Computed values

| formula | space group | case | functional | remark | result |
|---|---|---|---|---|---|
| CaCuMg30O32 | P4/mmm | 300 K | DFT-r2SCAN | - | lattice thermal conductivity κ_L 26 W m-1 K-1; lattice thermal conductivity without isotope scattering 26 W m-1 K-1; phonon thermal conductivity for a grain size of 100 nm 11 W m-1 K-1; phonon thermal diffusivity D_ph 7.9 mm²/s; volumetric heat capacity at constant volume 3.27 MJ/(m³ K); heat-capacity-weighted anharmonic phonon linewidth as a percentage of frequency 0.85 |
| NiPt2Se6 | C2/m | holes | r²SCAN with spin–orbit coupling | The undoped crystal's own electrons and holes change the coefficient by 10 μV/K or more up to 10²⁰ per cm³ at 300 K, up to 10²⁰ at 600 K and up to 10²¹ at 900 K, and the second set's often at heavier doping and lower temperature too. Those values, of which some even have their sign reversed, hang on the overlap, and on giving electrons and holes the same relaxation time. r2SCAN can close a real gap. HSE06 gives these bands a gap of 0.11 eV | Seebeck coefficient at 300 K and a carrier concentration of 1e+18 cm⁻³ -63 uV/K; Seebeck coefficient at 300 K and a carrier concentration of 1e+19 cm⁻³ -60 uV/K; Seebeck coefficient at 300 K and a carrier concentration of 1e+20 cm⁻³ -30 uV/K; Seebeck coefficient at 300 K and a carrier concentration of 1e+21 cm⁻³ 27 uV/K |